The initial uptake of HfCl4 after the inhibitor bis(dimethylamino)dimethylsilane (100 Pa; a full layer wherever it stays) on clean molybdenum (110) versus OH-terminated amorphous SiO₂ (4.1 OH/nm²) (precursor at 10 Pa) was studied in transition-state theory on r2SCAN+rVV10 (no better than guessing on published processes) (remark: this method missed its lab check on sticking probabilities; first steps on ideal surfaces, not a film's selectivity; one patch of a glass that a learned potential made; the slab has a lower form; this approach missed its lab check on selectivity; uptake on Mo(110) is rough; uptake on SiO2 is rough), where its log10(R_Mo(110)/R_SiO₂) for uptake at 150 °C equals -6.4, its log10(R_Mo(110)/R_SiO₂) for uptake at 250 °C equals -5.7 and its log10(R_Mo(110)/R_SiO₂) for uptake at 350 °C equals -4.9.